DFT results

Calculations on cubic Ag1 Cu4 Sc1 (F-43m, cubic) with r2SCAN meta-GGA yield an ε<sub>2</sub> at 3 eV excluding the intraband (Drude) term of 11 and an ε<sub>2</sub> at 5 eV excluding the intraband (Drude) term of 6.7. With r2SCAN+rVV10, we obtain for rhombohedral Al1 Au1 Ba1 Sr1 (R3m, rhombohedral) an ε<sub>2</sub> at 3 eV excluding the intraband (Drude) term of 2.2 and an ε<sub>2</sub> at 5 eV excluding the intraband (Drude) term of 3.7. Calculations on orthorhombic Ca2 Cu2 In1 (Immm, orthorhombic) with r2SCAN meta-GGA yield an ε<sub>2</sub> at 3 eV excluding the intraband (Drude) term of 4.8 and an ε<sub>2</sub> at 5 eV excluding the intraband (Drude) term of 5.5. Calculations on tetragonal Cu1 In4 Ni1 (I4/mcm, tetragonal) with r2SCAN meta-GGA yield an ε<sub>2</sub> at 3 eV excluding the intraband (Drude) term of 15 and an ε<sub>2</sub> at 5 eV excluding the intraband (Drude) term of 4.5. Calculations on tetragonal Ca1 In1 Sn2 (P4/mmm, tetragonal) with r2SCAN meta-GGA yield an ε<sub>2</sub> at 0.5 eV excluding the intraband (Drude) term of 86, an ε<sub>2</sub> at 0.75 eV excluding the intraband (Drude) term of 49, an ε<sub>2</sub> at 1 eV excluding the intraband (Drude) term of 39, an ε<sub>2</sub> at 1.25 eV excluding the intraband (Drude) term of 32, an ε<sub>2</sub> at 1.5 eV excluding the intraband (Drude) term of 26 and an ε<sub>2</sub> at 2 eV excluding the intraband (Drude) term of 17. With r2SCAN meta-GGA, we obtain for trigonal Ir1 Mg6 Rh2 (P-3m1, trigonal) an ε<sub>2</sub> at 0.5 eV excluding the intraband (Drude) term of 37, an ε<sub>2</sub> at 0.75 eV excluding the intraband (Drude) term of 33, an ε<sub>2</sub> at 1 eV excluding the intraband (Drude) term of 34, an ε<sub>2</sub> at 1.25 eV excluding the intraband (Drude) term of 28, an ε<sub>2</sub> at 1.5 eV excluding the intraband (Drude) term of 23 and an ε<sub>2</sub> at 2 eV excluding the intraband (Drude) term of 16. Calculations on Sc2MgZr4 (Cmmm) with r2SCAN meta-GGA yield an ε<sub>2</sub> at 0.5 eV excluding the intraband (Drude) term of 78, an ε<sub>2</sub> at 0.75 eV excluding the intraband (Drude) term of 53, an ε<sub>2</sub> at 1 eV excluding the intraband (Drude) term of 45, an ε<sub>2</sub> at 1.25 eV excluding the intraband (Drude) term of 32, an ε<sub>2</sub> at 1.5 eV excluding the intraband (Drude) term of 26 and an ε<sub>2</sub> at 2 eV excluding the intraband (Drude) term of 19. With r2SCAN+rVV10, we obtain for orthorhombic Ni1 S3 Sn1 Zr1 (Cmcm, orthorhombic) an ε<sub>2</sub> at 0.5 eV excluding the intraband (Drude) term of 3.6, an ε<sub>2</sub> at 0.75 eV excluding the intraband (Drude) term of 2.4, an ε<sub>2</sub> at 1 eV excluding the intraband (Drude) term of 2.4, an ε<sub>2</sub> at 1.25 eV excluding the intraband (Drude) term of 4.0, an ε<sub>2</sub> at 1.5 eV excluding the intraband (Drude) term of 7.7 and an ε<sub>2</sub> at 2 eV excluding the intraband (Drude) term of 19.